## SnOs2Sc4Ba (P4mm)
r2SCAN+rVV10 results
mean atomic volume: 26.5 Å^3/atom

## Ca4Ni3O12 (P-1)
r2SCAN+U+rVV10 results
rigidity modulus: 46 GPa
tensile modulus: 121 GPa